{"compound": "ZnBeS2", "space_group": "I-42d", "system": "temperature: 300, grain: 20, mass of: Be, mass: 65.4", "method": "Boltzmann equation in r2SCAN, with Be's mass set to 65.4", "direction-averaged κL (20 nm grains, 300 K, r²SCAN phonon BTE, one element's mass changed) [W/m-K]": 3.78}